- AgSbS [Pnma]: r²SCAN+SOC (remark: The undoped crystal's own electrons and holes change the coefficient by 10 μV/K or more up to 10¹⁸ per cm³ at 300 K, up to 10¹⁹ at 600 K and up to 10²⁰ at 900 K, and the second set's often at heavier doping and lower temperature too. Those values, of which some even have their sign reversed, hang on the gap, and on giving electrons and holes the same relaxation time. r2SCAN usually makes a gap too narrow) Seebeck coefficient Sb of the undoped material at 300 K -13 uV/K
- SnCuSbSe3 [P2_1/m]: HSE06+SOC intrinsic Seebeck coefficient at 300 K -112 uV/K, intrinsic Seebeck coefficient at 600 K -23 uV/K, intrinsic Seebeck coefficient at 900 K -9 uV/K
- PdMgTeO6 [P-31c]: r²SCAN+SOC intrinsic Seebeck coefficient at 900 K 317 uV/K
- naldrettite (Pd2Sb): HSE06+SOC undoped thermopower at 900 K with ∇T along a 4 uV/K, Seebeck coefficient Sb of the undoped material at 300 K 2 uV/K, Seebeck coefficient Sb of the undoped material at 600 K 7 uV/K
- MoW3Te2Se6 [P-6m2]: r²SCAN+SOC (remark: The undoped crystal's own electrons and holes change the coefficient by 10 μV/K or more up to 10¹⁸ per cm³ at 600 K and up to 10¹⁹ at 900 K, and the second set's often at heavier doping and lower temperature too. Those values, of which some even have their sign reversed, hang on the gap, and on giving electrons and holes the same relaxation time. r2SCAN usually makes a gap too narrow. HSE06 gives these bands a gap of 1.08 eV) intrinsic c-axis thermopower at 600 K -845 uV/K, intrinsic c-axis thermopower at 900 K -652 uV/K
- IrPTe [Pbca]: r²SCAN+SOC (remark: The undoped crystal's own electrons and holes change the coefficient by 10 μV/K or more up to 10¹⁸ per cm³ at 900 K, and the second set's often at heavier doping and lower temperature too. Those values hang on the gap, and on giving electrons and holes the same relaxation time. r2SCAN usually makes a gap too narrow. HSE06 gives these bands a gap of 1.54 eV) undoped thermopower at 900 K with ∇T along a 37 uV/K
- LaTe2 (lanthanum ditelluride) [Pma2]: HSE06+SOC Seebeck coefficient Sb of the undoped material at 600 K 63 uV/K, Seebeck coefficient Sb of the undoped material at 900 K 45 uV/K
- Bi2Ge2Te5 [R3m]: HSE06+SOC intrinsic c-axis thermopower at 300 K 6 uV/K, intrinsic c-axis thermopower at 600 K -39 uV/K, intrinsic c-axis thermopower at 900 K -24 uV/K
- NbKS2 [P6_3/mmc]: HSE06+SOC intrinsic Seebeck coefficient at 600 K -13 uV/K
- Ge7Si25 [P1]: r²SCAN+SOC (remark: The undoped crystal's own electrons and holes change the coefficient by 10 μV/K or more up to 10¹⁸ per cm³ at 600 K and up to 10¹⁹ at 900 K, and the second set's often at heavier doping and lower temperature too. Those values hang on the gap, and on giving electrons and holes the same relaxation time. r2SCAN usually makes a gap too narrow. HSE06 gives these bands a gap of 1.03 eV) intrinsic Seebeck coefficient at 300 K 0 uV/K, intrinsic Seebeck coefficient at 600 K 1 uV/K, intrinsic Seebeck coefficient at 900 K 14 uV/K
- AsS2 [P2_1]: HSE06+SOC intrinsic Seebeck coefficient at 900 K -376 uV/K
- 2H-MoS2 [P63/mmc]: r²SCAN+SOC (remark: The undoped crystal's own electrons and holes change the coefficient by 10 μV/K or more up to 10¹⁸ per cm³ at 900 K, and the second set's often at heavier doping and lower temperature too. Those values hang on the gap, and on giving electrons and holes the same relaxation time. r2SCAN usually makes a gap too narrow. HSE06 gives these bands a gap of 1.42 eV) intrinsic c-axis thermopower at 900 K 188 uV/K
- BeP2 [P41212]: r²SCAN+SOC undoped thermopower at 900 K with ∇T along a -68 uV/K
- Ba2Mg2P3 [C2/m]: HSE06+SOC S (undoped, second-best conducting axis, 900 K) 7 uV/K
- Hg2GeSiAs4 [I-4]: HSE06+SOC intrinsic Seebeck coefficient at 300 K -148 uV/K, intrinsic Seebeck coefficient at 600 K -98 uV/K, intrinsic Seebeck coefficient at 900 K -81 uV/K
- W3Se2S4 [P3m1]: r²SCAN+SOC (remark: The undoped crystal's own electrons and holes change the coefficient by 10 μV/K or more up to 10¹⁹ per cm³ at 900 K, and the second set's often at heavier doping and lower temperature too. Those values hang on the gap, and on giving electrons and holes the same relaxation time. r2SCAN usually makes a gap too narrow. HSE06 gives these bands a gap of 1.06 eV) intrinsic c-axis thermopower at 600 K -560 uV/K
- As2Se2S [C2/m]: HSE06+SOC Seebeck coefficient S of the undoped material at 600 K along the principal axis of lowest conductivity 72 uV/K, Seebeck coefficient S of the undoped material at 900 K along the principal axis of lowest conductivity 112 uV/K
- WS2 (tungsten disulfide) [P-6m2]: HSE06+SOC intrinsic c-axis thermopower at 900 K -145 uV/K
- CuYSrTe3 [Cmcm]: r²SCAN+SOC (remark: The undoped crystal's own electrons and holes change the coefficient by 10 μV/K or more up to 10¹⁹ per cm³ at 900 K, and the second set's often at heavier doping and lower temperature too. Those values hang on the gap, and on giving electrons and holes the same relaxation time. r2SCAN usually makes a gap too narrow. HSE06 gives these bands a gap of 0.97 eV) undoped thermopower at 300 K with ∇T along a -92 uV/K, Seebeck coefficient Sb of the undoped material at 300 K -85 uV/K
- PtSi3P2 [P1]: r²SCAN+SOC (remark: The undoped crystal's own electrons and holes change the coefficient by 10 μV/K or more up to 10¹⁹ per cm³ at 900 K, and the second set's often at heavier doping and lower temperature too. Those values hang on the gap, and on giving electrons and holes the same relaxation time. r2SCAN usually makes a gap too narrow. HSE06 gives these bands a gap of 1.00 eV) Seebeck coefficient S of the undoped material at 300 K along the principal axis of lowest conductivity 465 uV/K
- SnSb2Te4 [R-3m]: r²SCAN+SOC (remark: The undoped crystal's own electrons and holes change the coefficient by 10 μV/K or more up to 10¹⁸ per cm³ at 300 K, up to 10¹⁹ at 600 K and up to 10²⁰ at 900 K, and the second set's often at heavier doping and lower temperature too. Those values hang on the gap, and on giving electrons and holes the same relaxation time. r2SCAN usually makes a gap too narrow. HSE06 gives these bands a gap of 0.12 eV) intrinsic Seebeck coefficient at 300 K 25 uV/K, intrinsic Seebeck coefficient at 600 K 98 uV/K, intrinsic Seebeck coefficient at 900 K 79 uV/K
- Na2MgPb [P63/mmc]: HSE06+SOC intrinsic Seebeck coefficient at 600 K -6 uV/K
- AgLaTeS [R-3m]: r²SCAN+SOC undoped thermopower at 900 K with ∇T along a 57 uV/K
- Y3NTe3 [P2_1/c]: r²SCAN+SOC Seebeck coefficient S of the undoped material in its most conductive direction at 600 K 650 uV/K, S (undoped, second-best conducting axis, 600 K) 337 uV/K, Seebeck coefficient S of the undoped material at 600 K along the principal axis of lowest conductivity 403 uV/K